First-principles data

## NaBeAs (space group P63/mmc)
PBE results
polycrystalline shear modulus in the Voigt-Reuss-Hill approximation: 32.94 GPa
Hill Young's modulus E_H: 79.31 GPa
elastic tensor component C11: 151.8 GPa
elastic tensor component C12: 33.89 GPa
elastic tensor component C13: 8.87 GPa

## MnFePtCo9 (space group P3m1)
PET-OMat-S (machine-learned potential) results
polycrystalline shear modulus in the Voigt-Reuss-Hill approximation: 78.48 GPa
Hill Young's modulus E_H: 200.2 GPa
elastic tensor component C11: 286.4 GPa
elastic tensor component C12: 92.18 GPa
elastic tensor component C13: 67.09 GPa
elastic tensor component C33: 310.4 GPa